A Ga atom (bonded to 4 O; 3.37 Å from the defect) at interstitial H (charge -1; as H on metal; nearest metals In at 1.9 Å, Zn at 1.9 Å, In at 2.3 Å, Ga at 3.1 Å and In at 3.3 Å) in a-InGaZnO4 at a low density of 4.75 g/cm³ was studied in DFT (r2SCAN) (remark: such values missed their lab check; a learned potential made the glass; usually not the lowest form at this charge; includes a lasting rearrangement of the glass), where its C_Q (e²qQ/h) of ⁷¹Ga equals 18.8 MHz and its quadrupolar asymmetry parameter ηQ equals 0.84. A Ga atom (bonded to 5 O; to 6 O without the defect; 2.59 Å from the defect) at interstitial H (charge -1; as H on metal; nearest metals Ga at 1.6 Å, Ga at 1.7 Å, Ga at 2.5 Å, Ga at 2.6 Å and Ga at 3.2 Å) in amorphous Ga2O3 was studied in DFT (r2SCAN) (remark: such values missed their lab check; a learned potential made the glass; usually not the lowest form at this charge), where its C_Q (e²qQ/h) of ⁷¹Ga equals 16.2 MHz and its quadrupolar asymmetry parameter ηQ equals 0.63. A Ga atom (with a share of the trapped electrons; neighbours O at 1.88, 1.89 and 1.95 Å; nearest metal Ga at 2.57 Å; 1.76 Å from the defect) at an O vacancy (charge 0; the missing O was bonded to 2 Ga and 1 Zn; nearest metals Ga at 1.5 Å, Ga at 1.8 Å, Zn at 2.7 Å, Ga at 3.4 Å and Zn at 3.5 Å) in amorphous 1:3:2 indium-gallium-zinc oxide was studied in DFT (r2SCAN) (remark: such values missed their lab check; a learned potential made the glass), where its C_Q (e²qQ/h) of ⁷¹Ga equals -20.7 MHz and its quadrupolar asymmetry parameter ηQ equals 0.74.